r2SCAN+rVV10 run on MgAl₂Se₄/GaS heterobilayer finished: interlayer binding energy = 11.96 meV/Å², d_int = 3.551 Å, interface dipole energy = -0.019 eV
r2SCAN+rVV10 run on Al₂O₃(011̄2) [R3̄c] with a Fe₃C(010) [Pnma] overlayer finished: minimum interfacial distance = 1.96 Å, interface dipole potential = -0.06 eV
r²SCAN run on a-HfO₂ covered by AuRu (remark: a learned potential made the glass; this method failed a lab check: effective work function on HfO₂) finished: metal gate effective work function = 4.764 eV
r2SCAN+rVV10 run on R-3 Pd20Te7(01-12) on Imma MgB7(010) finished: minimum interfacial distance = 2.07 Å, interface dipole potential = 0.88 eV
r2SCAN with HSE06 band edges run on a-ZrO₂ covered by largely disordered PtY, with 4.5 interfacial O atoms per nm² (remark: a learned potential made the glass; doubtful) finished: hole injection barrier = 4.24 eV
r2SCAN+rVV10 with HSE06 band edges run on PtSTe/WSi₂N₄ heterobilayer (remark: this method failed a lab check: barrier for holes) finished: barrier height for holes going from WSi₂N₄ to PtSTe = -0.782 eV
r²SCAN run on crystalline Mo3HfC4 on amorphous ZrO2 with 7 O/nm² between them (remark: a learned potential made the glass; this method failed its lab check) finished: metal gate effective work function = 4.135 eV
r2SCAN+rVV10 with HSE06 band edges run on HgI₂/In2Se3-oct heterobilayer finished: barrier height for electrons going from In₂Se₃-oct to HgI₂ = 1.461 eV
r2SCAN+rVV10 with HSE06 band edges run on ZrSeS on HfS2 finished: barrier height for electrons going from HfS₂ to ZrSeS = -0.004 eV
r2SCAN+rVV10 run on CuBr(110) [F4̄3m] with a ZnS(110) [F4̄3m] overlayer finished: work of separation (WoS) = 0.84 J m⁻², minimum distance across the interface = 2.19 Å, interface dipole energy = -0.11 eV
r2SCAN+rVV10 with HSE06 band edges run on Fm-3m TbAs(100) on C2/c Y2SiO5(10-1) (remark: this method failed a lab check: a barrier's change between two metals on one substrate; 4f levels left out) finished: electron injection barrier = 2.35 eV, hole injection barrier = 4.21 eV
r2SCAN+rVV10 run on In₆S₇(001) [P2₁/m] with a Li₂Te(111) [Fm3̄m] overlayer finished: work of interfacial separation = 0.31 J m⁻², minimum interfacial distance = 2.42 Å, interface dipole potential = -0.61 eV